Calculated properties

Task: estimate the SOGGA result for C4H5N3O5 (P-1, no. 2) ((001) in-plane biaxial strain of -2.4%) (remark: doubtful).
Answer: hole mass (harmonic mean over directions) 4.063 m_e

Task: estimate the DFT (PBEsol) result for Mg2Cd5STe6 (Cm, no. 8).
Answer: hole mass (harmonic mean over directions) 0.413 m_e